First-principles data

When a (001)-oriented tetragonal Sr₃Cu₂Sc₂O₅S₂ surface (I4/mmm) (terminated by a half-occupied layer of Cu over S, from the bulk band edges) is calculated with r²SCAN, the electron affinity (EA) is 2.81 eV. We ran r²SCAN on a (110)-oriented cubic ZnIr₂S₄ surface (Fd3̄m) (terminated by ZnIrS₂ over S, from the bulk band edges) and found that its electron affinity (EA) is 4.28 eV. When a (101̄)-oriented monoclinic C₁₆H₆O₈Zn₂ surface (C2/c) (terminated by O over CO and H, from the bulk band edges) is calculated with r2SCAN+rVV10, the electron affinity (EA) is 5.09 eV. When a (21̄1̄2)-oriented trigonal SrSnTeO₆ surface (P312) (terminated by O over O and SrSnTeO₂, from the bulk band edges) is calculated with HSE, the electron affinity (EA) is 3.36 eV. When the (101) surface of Bi2Cu2O2TeSe (P4mm) (ending in Bi over Cu, from the bulk band edges) is calculated with r²SCAN, the electron affinity (EA) is 3.56 eV. We ran HSE on a (112)-oriented tetragonal ordered Ba₀.₇₅Sr₀.₂₅F₂ surface (I4/mmm) (terminated by F over 3 F, from the bulk band edges) and found that its electron affinity (EA) is 0.25 eV. We ran HSE on a (101̄0)-oriented trigonal ZnS surface (P3m1) (terminated by ZnS (out of Zn₃S₃) over Zn₂S₂, from the bulk band edges) and found that its electron affinity (EA) is 3.40 eV. Experiment gives ZnS (zincblende, F-43m) an electron affinity of 3.9 eV. When a (110)-oriented cubic ScRhZn₄ surface (F4̄3m) (terminated by ScRhZn₂ over 2 Zn, from the bulk band edges) is calculated with HSE, the electron affinity (EA) is 3.11 eV. We ran r²SCAN on a (101)-oriented orthorhombic Sr₂ZnO₃ surface (Pnma) (terminated by Zn over O, from the bulk band edges) and found that its electron affinity (EA) is 1.77 eV. When the (001) surface of La5CuTi2O7S5 (Pnma) (ending in S over half a plane of La, LaS and O, from the bulk band edges) is calculated with HSE, the electron affinity (EA) is 2.96 eV. When the (210) surface of Ca2NF (Fd-3m) (ending in Ca over Ca2N2F2, from the bulk band edges) is calculated with HSE, the electron affinity (EA) is 0.38 eV. When a (110)-oriented orthorhombic Sr₃Hf₂O₇ surface (Ccce) (terminated by O (out of SrO₂) over SrO (out of SrO₂) and HfO, from the bulk band edges) is calculated with HSE, the electron affinity (EA) is 0.79 eV.